We ran HISS on Sb_Te in Sc2GeTe in R-3m (1/7 substitution) and found that its density of states within about 0.4 eV of the Fermi level is 0.147 states/eV per atom.

We ran SevenNet-l3i5 (machine-learned potential) on a neutral N vacancy in HfZr2N in Immm (36-atom cell, from the pure elements) and found that its formation energy is 3.75 eV.

When the (0001) surface of Bi2S3 in R-3c (12.4 Å film) is calculated with HSE12, the electron affinity is 3.19 eV.

We ran HSE12s on PdCo3SiGe3(010) surface in Cm (5.4 Å slab) and found that its work function is 4.72 eV.

We ran DFT-PBEsol on Al_Ge in GeHfO3 in R3m (1/7 substitution) and found that its net spin moment of the cell is 1 μB and its largest spin moment on one atom is 0.143 μB.

When Ru_Co (next to 4 Co and 8 Pt) in Co2Pt2PdNi in P4mm (12.5% Ru substitution) is calculated with DFT-PBEsol, the density of states within about 0.4 eV of the Fermi level is 1.263 states/eV per atom, the spin polarisation near the Fermi level is -45.86 %, the net spin moment of the cell is 19.68 μB and the largest spin moment on one atom is 1.966 μB.

When FeSeS(010) surface in P2_1/c (5.5 Å slab) is calculated with HISS, the calculated smallest direct gap is 2.963 eV.

When RhAsS(001) surface in P2_13 (14.4 Å slab) is calculated with DFT-r2SCAN, the ionization potential is 5.19 eV.